Calculated properties

When RbTlO (C2/m) is calculated with r²SCAN+rVV10, the electron effective mass along an axis tilted 9 degrees from [10−1] is 0.34 m₀, the electron effective mass at 30° from the normal to the ab plane is 0.46 m₀ and the effective mass of electrons along the crystallographic b axis is 0.48 m₀. We ran DFT-HSE06 on CsAlSi3O8 (P-1, no. 2) and found that its computed min. direct gap is 6.93 eV and its computed E_g^SOC is 6.86 eV. We ran DFT-r2SCAN on CaCu8As4 (I4/m, no. 87) and found that its mean Bader effective charge Q_B of Ca is 1.48 e, its mean Bader effective charge Q_B of Cu is 0.17 e and its mean Bader effective charge Q_B of As is -0.71 e. When RaLa2MnS5 (I4/mcm, no. 140) is calculated with r²SCAN+rVV10, the ΔE_f is -2.2 eV per atom.